DFT results

PW91 run on Cr4BiLiO8 [I-4m2] (remark: doubtful) finished: hole mass (harmonic mean over directions) = 1.894 m_e
revPBE run on HfGeO4 (hafnium germanate) [I41/a] (remark: doubtful) finished: hole mass (harmonic mean over directions) = 1.500 m_e
PBE+D3 run on BiSbSe2I2 [Pmn21] finished: hole mass (harmonic mean over directions) = 0.682 m_e
PBE+D2 run on Mo2SeTe3 [P3m1], -2.25% biaxial strain in the (0001) plane finished: hole mass (harmonic mean over directions) = 0.653 m_e
LDA run on Y2GaBN4 [Pmm2] finished: hole mass (harmonic mean over directions) = 0.275 m_e
r2SCAN run on LiNbO2 [P63/mmc], at 1.5 GPa finished: hole mass (harmonic mean over directions) = 0.657 m_e
PBEsol run on GaCu2ScO4 [P-3m1], +3% biaxial strain in the (0001) plane, other dimensions held (remark: doubtful) finished: hole mass (harmonic mean over directions) = 2.782 m_e
mBJ run on HgPbS2 [P3m1], on the lattice of PbCdS2 finished: hole mass (harmonic mean over directions) = 0.851 m_e
r2SCAN run on ilmenite-type MnNiO3 [R-3], -2.4% biaxial strain in the (11-20) plane (remark: doubtful) finished: hole mass (harmonic mean over directions) = 1.566 m_e
r2SCAN run on ScRb3Cl6 [Fm-3m] (remark: doubtful) finished: hole mass (harmonic mean over directions) = 2.682 m_e
PBEsol run on AlTaO4 [Cmc21] (remark: doubtful) finished: hole mass (harmonic mean over directions) = 1.253 m_e
PBE run on ordered Ba0.5Sr0.5ZrO3 [Pmm2] (remark: doubtful) finished: hole mass (harmonic mean over directions) = 1.325 m_e
PBE run on MgCaAsI [Pmm2] (remark: doubtful) finished: hole mass (harmonic mean over directions) = 1.922 m_e
r2SCAN run on SnCa3Se4 [Pmmm] finished: hole mass (harmonic mean over directions) = 0.262 m_e
LDA run on GeSe (germanium selenide), freestanding sheet, on the lattice of GeS (remark: doubtful: the gap is so narrow that the bands may be inverted) finished: hole mass (harmonic mean over directions) = 0.047 m_e
r2SCAN run on Sc2PbSnO6 [R3] finished: hole mass (harmonic mean over directions) = 2.888 m_e
r2SCAN run on Ge7C5 [R3] finished: hole mass (harmonic mean over directions) = 0.274 m_e
PBEsol+D3(BJ) run on MgZn2O3 [Cmc21] (remark: doubtful) finished: hole mass (harmonic mean over directions) = 0.793 m_e
PBE run on monoclinic ZrO2 [P21/c], -1.6% biaxial strain in the (100) plane (remark: doubtful) finished: hole mass (harmonic mean over directions) = 2.401 m_e
r2SCAN run on alpha-bismuth niobate, +3% shear strain between [100] and [010] finished: hole mass (harmonic mean over directions) = 2.852 m_e, energy relative to the unstrained cell = 1.049 meV/atom, shear stress = 0.833 GPa
LDA run on ScB7N8 [Cm] (remark: doubtful) finished: hole mass (harmonic mean over directions) = 1.600 m_e
optB86b-vdW run on Ca3BPO3 [P63/mmc] (remark: doubtful) finished: hole mass (harmonic mean over directions) = 1.374 m_e
PBEsol run on W2MoO9 [Cmmm] (remark: doubtful: the gap is so narrow that the bands may be inverted) finished: hole mass (harmonic mean over directions) = 1.845 m_e
PBEsol run on ordered Mg0.25Zn0.75S0.5Se0.5 [P3m1], at 8 GPa finished: hole mass (harmonic mean over directions) = 0.355 m_e